Formula & Space group & System & Functional & Remark & Result \\
\hline
Rh$_{3}$NbB & Pm$\bar{3}$m & - & r²SCAN & - & density of states within about 0.2 eV of the Fermi energy 1.237 states/eV per atom; arithmetic mean of the Voigt and Reuss shear moduli 56.38 GPa; isotropic Young's modulus in the Voigt–Reuss–Hill (VRH) scheme 157.4 GPa; elastic tensor component C$_{11}$ 413.4 GPa; elastic tensor component C$_{12}$ 171.5 GPa; elastic tensor component C$_{44}$ 31.91 GPa \\
NbZrSr$_{2}$O$_{6}$ & I4/m & - & TM & - & density of states within about 0.2 eV of the Fermi energy 0.243 states/eV per atom \\
ZrHf$_{2}$O & Cc & - & MS-B86bl & - & density of states within about 0.2 eV of the Fermi energy 0.329 states/eV per atom \\
Rb2Sc2As2S & I4/mmm & - & r²SCAN & - & density of states within about 0.2 eV of the Fermi energy 0.251 states/eV per atom \\
Mo$_{6}$TaZr & Amm2 & - & HSE06 & doubtful & density of states within about 0.2 eV of the Fermi energy 0.484 states/eV per atom \\
MoWVSe$_{6}$ & P3m1 & on the lattice of NbWMoSe6 & rVV10 & - & density of states within about 0.2 eV of the Fermi energy 0.172 states/eV per atom; spin polarization near the Fermi level -58.87 %; arithmetic mean of the Voigt and Reuss shear moduli 26.74 GPa; isotropic Young's modulus in the Voigt–Reuss–Hill (VRH) scheme 66.27 GPa; elastic tensor component C$_{11}$ 142.4 GPa; elastic tensor component C$_{12}$ 38.17 GPa \\
Al$_{3}$Ag$_{4}$ & I4mm & +1.2% biaxial strain in the (001) plane & AM05 & doubtful & density of states within about 0.2 eV of the Fermi energy 0.406 states/eV per atom \\
NiAu$_{3}$Mo & C2/c & on the lattice of MoPt3Ni & PBEsol & - & density of states within about 0.2 eV of the Fermi energy 0.923 states/eV per atom \\
ZnIn$_{2}$Te$_{2}$ & P2$_{1}$/m & - & PBEsol & - & density of states within about 0.2 eV of the Fermi energy 0.332 states/eV per atom \\
Ir$_{3}$Ag$_{2}$Co$_{2}$ & Cm & +1.6% biaxial strain in the (001) plane & HISS & - & density of states within about 0.2 eV of the Fermi energy 0.274 states/eV per atom; spin polarization near the Fermi level 13.26 %; maximum local spin moment 2.316 Bohr magnetons \\
Mo$_{3}$Ge & P6$_{3}$/mmc & - & PBEsol+SOC & - & density of states within about 0.2 eV of the Fermi energy 0.669 states/eV per atom \\
Ni$_{3}$Pt$_{4}$W$_{2}$ & C2/m & -2.4% uniaxial strain along [100] & PBEsol & - & density of states within about 0.2 eV of the Fermi energy 0.461 states/eV per atom; energy relative to the unstrained structure 7.787 meV/atom; tension-positive uniaxial stress -7.629 GPa \\
FeSi$_{2}$ & I4/mmm & - & r2SCAN+rVV10 & - & density of states within about 0.2 eV of the Fermi energy 0.350 states/eV per atom; Fermi velocity averaged over the Fermi surface 5.783 10⁵ m/s; spin polarization near the Fermi level 51.95 %; maximum local spin moment 1.909 Bohr magnetons; total-energy difference E − E_Cmce 291.9 meV/atom \\
Cd4Pd2GaAl & P-6m2 & -1.2% biaxial strain in the (0001) plane & r²SCAN & - & density of states within about 0.2 eV of the Fermi energy 0.201 states/eV per atom; average in-plane stress (tensile positive) -2.527 GPa \\
WHf$_{6}$Si & Pm$\bar{3}$ & - & HSEsol & - & density of states within about 0.2 eV of the Fermi energy 1.163 states/eV per atom \\
AlRu$_{4}$Nb$_{2}$Ti & R$\bar{3}$m & +2% biaxial strain in the (0001) plane & TM & - & density of states within about 0.2 eV of the Fermi energy 0.449 states/eV per atom \\